Computed values

Crystal	Symmetry	Method	Result
2H-NbLiSe2	P63/mmc	r2SCAN	shear modulus 50 GPa; Young modulus 122 GPa
WLi2SiO6	R3	HSE06	calculated E_g 4.56 eV
PtNa2H4	I4/mmm	PBE	shear modulus 12.4 GPa; Young modulus 32 GPa
VMnO4	C2/m	r²SCAN+U+rVV10	cell volume per atom 11.7 Å³ per atom